First-principles data

When Co at the Pt position (site 2 of 3) in rhombohedral Pt₄La₃ (space group R3̄) (1 in 16) is calculated with HSE06, the density of states within about 0.4 eV of the Fermi level is 0.382 states/eV per atom.
We ran HSE06 on Cd at the Bi position in tetragonal Y₂Ge₂Bi (space group P4/mbm) (1 in 6) and found that its density of states within about 0.4 eV of the Fermi level is 0.393 states/eV per atom.
When hexagonal PtV₃Zr₂ (space group P6₃/mmc) is calculated with HSE06, the density of states within about 0.4 eV of the Fermi level is 0.593 states/eV per atom.
We ran MS1 on triclinic MnTa₂Se₄ (space group P1̄) and found that its density of states within about 0.4 eV of the Fermi level is 0.305 states/eV per atom and its largest spin moment on one atom is 4.154 μB.
When orthorhombic ordered Mg₀.₅Zn₁.₅Ga (space group Immm) is calculated with HSE06, the density of states within about 0.4 eV of the Fermi level is 0.244 states/eV per atom.
We ran AM05 on a neutral Ti-site vacancy in cubic AuPtTi₆ (space group Pm3̄) (32-atom cell) and found that its density of states within about 0.4 eV of the Fermi level is 1.245 states/eV per atom.
When a neutral Sb antisite on the Ga site in orthorhombic GaBAsSb (space group Pmm2) (32-atom cell) is calculated with GAM, the density of states within about 0.4 eV of the Fermi level is 0.177 states/eV per atom.
We ran rVV10 on Na at the Hf position in monoclinic HfTe₃ (space group P2₁/m) (1 in 8) and found that its density of states within about 0.4 eV of the Fermi level is 0.423 states/eV per atom.